Computed values

rutile cobalt(II) fluoride | r2SCAN+U | magnetization M 0.00 μ_B/atom
Mo11RhSi24 in P1 | r2SCANh | magnetization M 0.02 μ_B/atom
Ta2Se3 in P21/m | r2SCAN+rVV10 | magnetization M 0.00 μ_B/atom
Ba3ScN3 in P63/m | DFT-r2SCAN | magnetization M 0.00 μ_B/atom
2H-AuAlO2 in P63/mmc | DFT-r2SCAN | magnetization M 0.00 μ_B/atom
Hg2Al(BC4N4)3(CN)4 in P3m1 | HSE06+D3 | magnetization M 0.00 μ_B/atom
ScRh3Si2 in P6/mmm | DFT-r2SCAN | magnetization M 0.00 μ_B/atom
AgIn2AsSe2 in I-4m2 | DFT-r2SCAN | magnetization M 0.00 μ_B/atom
Mo7CS16 in Cm | r2SCAN+D4 | magnetization M 0.00 μ_B/atom
Pd16C in Im-3m | DFT-r2SCAN (remark: the magnetic order is undecided) | magnetization M 0.17 μ_B/atom
Mn2VGe in F-43m | DFT-r2SCAN | magnetization M 1.25 μ_B/atom
SrCaAuN in Cmcm | DFT-r2SCAN | magnetization M 0.00 μ_B/atom
Cd3ClF5 in P2/m | r2SCAN+rVV10 | magnetization M 0.00 μ_B/atom
B1 indium nitride | r2SCAN+rVV10 | magnetization M 0.00 μ_B/atom
VNi4Zn3 in I4/mmm | DFT-r2SCAN | magnetization M 0.36 μ_B/atom
Fe3Rh4Ge in P4/mmm | DFT-r2SCAN (remark: the magnetic order is undecided) | magnetization M 0.49 μ_B/atom
BiMoO4 in P21/c | DFT-r2SCAN | magnetization M 0.17 μ_B/atom
La2MgGeO6 in R-3 | DFT-r2SCAN | magnetization M 0.00 μ_B/atom
Sn7GeO8(SO4)8 in P-1 | r2SCANh | magnetization M 0.00 μ_B/atom
RbCuO in I4/mmm | DFT-HSE06 | magnetization M 0.00 μ_B/atom
PuMgRhIn3 in Pmma | DFT-r2SCAN | magnetization M 0.00 μ_B/atom
Ca3MgSn2O8 in C2/c | DFT-r2SCAN | magnetization M 0.00 μ_B/atom
AgCu2PSe4 in I-42m | r2SCAN+rVV10 | magnetization M 0.00 μ_B/atom
K8Li8Pb7SnF48 in P312 | PBE0 | magnetization M 0.00 μ_B/atom
Ba15SrSn8Te24 in P1 | HSEsol | magnetization M 0.00 μ_B/atom
Na2AuSb in Cmcm | r2SCANh | magnetization M 0.00 μ_B/atom
CaCdGa in Pnma | r2SCAN+rVV10 | magnetization M 0.00 μ_B/atom
lead diselenide in I4/mcm | r2SCAN+rVV10 | magnetization M 0.00 μ_B/atom
PtZnGa in P42/mmc | DFT-r2SCAN | magnetization M 0.00 μ_B/atom
TiReB in Cmcm | r2SCAN+rVV10 | magnetization M 0.00 μ_B/atom
Tm3Al4 in Cmcm | DFT-r2SCAN (remark: 4f moments left out) | magnetization M 0.00 μ_B/atom
AgCoS2 in R-3m | DFT-r2SCAN | magnetization M 0.00 μ_B/atom